First-principles data

AsFeMn in #216 by optB86b-vdW (remark: doubtful) → density of states within about 0.4 eV of the Fermi level 0.771 states/eV per atom, spin polarisation near the Fermi level 91.21 %, largest spin moment on one atom 2.715 μB; vs experiment: AsFeMn (Cu2Sb type, P4/nmm): ordered moment 3.6 μB (for Mn, M(II) site, mainly Mn)
H4PtSr2 in #139, neutral missing H atom (12-fold site), 35-atom cell, from the pure elements by DFT-HSE06 (remark: doubtful: it includes the strain energy of another functional's geometry) → defect formation energy 0.37 eV
LiZnCl3 in Cmc21, sheet, 3 layers by CHGNet 0.3.0+D3(BJ) (machine-learned potential) → cleavage energy 0.16 J/m2
Cu2In2S5Zn in #1 by CAM-B3LYP → calculated widest gap near the Fermi level 3.913 eV, calculated gap between filled and empty levels 3.913 eV
RuO2 in C2/m, (100) surface, 6.9 Å film by DFT-PBEsol → surface energy 1.22 J/m2
CNTi3Zn in #164, neutral B at an interstitial site, 48-atom cell by DFT-r2SCAN → largest shift of a host atom 0.295 Å
BiGa4In (11-20) in #191, 9.5 Å film by vdW-DF3-opt2 (remark: doubtful: it includes the strain energy of another functional's geometry) → surface energy 0.50 J/m2
Ag2In3Sn2 in C2/m by DFT-r2SCAN (remark: doubtful) → density of states within about 0.2 eV of the Fermi level 0.338 states/eV per atom